DFT results

rev-vdW-DF2 predicts that cubic BiRuO3 (space group Pm-3m, cubic) has an optical reflectance for 589 nm light of 50.80 %, a real refractive index (589 nm) of 1.769, an extinction coefficient κ (λ = 589 nm) of 2.591, a real refractive index (193 nm) of 1.661 and an extinction coefficient κ (λ = 193 nm) of 2.306.
LDA gives trigonal W2Si (space group P-31m, trigonal) (+2% biaxial strain in the (0001) plane) an optical reflectance for 589 nm light of 52.34 %, a real refractive index (589 nm) of 4.759, an extinction coefficient κ (λ = 589 nm) of 2.603, a real refractive index (193 nm) of 1.485 and an extinction coefficient κ (λ = 193 nm) of 2.819.
PBEsol predicts that La2PdAs2 (space group P63/mmc) (at 1.5 GPa) has an optical reflectance for 589 nm light of 38.28 %, a real refractive index (589 nm) of 3.460, an extinction coefficient κ (λ = 589 nm) of 1.591, a real refractive index (193 nm) of 1.751 and an extinction coefficient κ (λ = 193 nm) of 2.300.
r²SCAN gives PtCu3 (space group Pmm2) (-1% uniaxial strain along [010]) an optical reflectance for 589 nm light of 62.16 %, a real refractive index (589 nm) of 2.487, an extinction coefficient κ (λ = 589 nm) of 3.759, a real refractive index (193 nm) of 1.309 and an extinction coefficient κ (λ = 193 nm) of 1.677.
N12 predicts that Hf2VIn (space group P4/mmm) (+1% biaxial strain in the (001) plane) has an optical reflectance for 589 nm light of 53.90 %, a real refractive index (589 nm) of 4.639, an extinction coefficient κ (λ = 589 nm) of 2.908, a real refractive index (193 nm) of 1.119 and an extinction coefficient κ (λ = 193 nm) of 2.027.
SCAN predicts that tetragonal Nb5Mo3 (space group P4/mmm, tetragonal) has an optical reflectance for 589 nm light of 59.51 %, a real refractive index (589 nm) of 3.515, an extinction coefficient κ (λ = 589 nm) of 3.787, a real refractive index (193 nm) of 0.998 and an extinction coefficient κ (λ = 193 nm) of 3.024.
r²SCAN gives rhombohedral Mg3IrO6 (space group R-3, rhombohedral) (+2% biaxial strain in the (0001) plane) (remark: doubtful: two programs disagree under PBEsol) an optical reflectance for 589 nm light of 31.88 %, an extinction coefficient κ (λ = 589 nm) of 1.619 and an extinction coefficient κ (λ = 193 nm) of 1.111.
PBEsol gives tetragonal ordered Al0.5Ga0.5AsN2 (space group I-4, tetragonal) an optical reflectance for 589 nm light of 32.58 %, a real refractive index (589 nm) of 2.434, an extinction coefficient κ (λ = 589 nm) of 1.627, a real refractive index (193 nm) of 2.065 and an extinction coefficient κ (λ = 193 nm) of 2.103.
r²SCAN gives Pb2Cd6S7Se (space group P3m1) an optical reflectance for 589 nm light of 23.57 %, a real refractive index (589 nm) of 2.872, an extinction coefficient κ (λ = 589 nm) of 0.201, a real refractive index (193 nm) of 1.777 and an extinction coefficient κ (λ = 193 nm) of 1.652.
r²SCAN gives tetragonal Ba2Ag4CuGe3 (space group P-4m2, tetragonal) (+1.5% biaxial strain in the (001) plane, other dimensions held) an optical reflectance for 589 nm light of 55.90 %, a real refractive index (589 nm) of 2.099, an extinction coefficient κ (λ = 589 nm) of 3.072, a real refractive index (193 nm) of 1.167 and an extinction coefficient κ (λ = 193 nm) of 1.720.
r²SCAN gives tetragonal Cd3PbS3Se (space group P4/mmm, tetragonal) an optical reflectance for 589 nm light of 35.21 %, a real refractive index (193 nm) of 1.402 and an extinction coefficient κ (λ = 193 nm) of 1.710.
PBEsol gives cubic Ca3RhO6 (space group Fm-3m, cubic) an optical reflectance for 589 nm light of 9.891 %, a real refractive index (589 nm) of 1.206, an extinction coefficient κ (λ = 589 nm) of 0.698, a real refractive index (193 nm) of 1.966 and an extinction coefficient κ (λ = 193 nm) of 1.360.